{"formula": "amorphous phase of SiO2", "case": "one HCl molecule, closest guest–host pair H···O at 2.04 Å, in one cell's bottleneck, bounded by a ring of 7 Si plus 7 O and centred 2.22 Å from the nearest atom of the glass without the guest", "xc": "PBE0-D3(BJ) on r²SCAN+rVV10 geometries", "remark": "not checked against measurements; a learned potential made the glass", "gas permeation barrier, taken as the maximum insertion energy along the easiest path through the glass with respect to the free gas [eV]": 1.36, "percolation barrier for diffusion through the glass, measured from the deepest site [eV]": 1.77}